Calculated properties

Q: What does r2SCAN+D3(BJ) give for the Au(Sn) defect (site 1 of 7) in CdSn7O8 (space group P4mm) (site fraction 1/14) (remark: doubtful: the cells may differ in a second way, such as a distortion that only some of them made, so their differences needn't come from the stated change)?
A: The change in volume per atom is 0.107 %.

Task: estimate the r2SCAN result for the Cd(V) defect in tetragonal ZnV2O4 (site fraction 1/8) (remark: not the ground state; doubtful: the cell's symmetry or starting geometry may have kept it from a lower structure).
Answer: change in volume per atom 2.784 %

Task: estimate the r2SCAN result for the Ge(O) defect (site 3 of 3) in CaV2O6 (space group C2/m) (site fraction 1/18) (remark: doubtful).
Answer: change in volume per atom 5.535 %

Task: estimate the PBEsol result for zinc on the boron site in lithium borohydride phase III (1 of 8 replaced) (remark: doubtful).
Answer: change in volume per atom 4.040 %

Task: estimate the r2SCAN result for the Ta(Sr) defect in cubic perovskite SrFeO3 (site fraction 1/7).
Answer: change in volume per atom 3.166 %

Q: What does PBEsol give for the Au(Cd) defect in NiCd3 (space group Pm-3m) (with 16.7% gold) (remark: doubtful)?
A: The change in volume per atom is -2.372 %.

Task: estimate the r2SCAN result for the La(Yb) defect in NaCl-type YbAs (site fraction 1/16).
Answer: change in volume per atom 1.740 %

Q: What does r2SCAN give for Re substituting for Y in YB6 (space group Pm-3m) (1 in 8)?
A: The change in volume per atom is 0.484 %.